crystal; symmetry; method; cell volume per atom [A^3/atom]
Ca2(CN2)F2; P-3m1, #164; HSE06+D3; 14.0
YZr2Bi; Cmcm; r2SCAN; 26.2
HgSb2; I4122, #98; r2SCAN+rVV10; 31.9
MnPt3O6; Cmmm, #65; r2SCAN+U; 11.4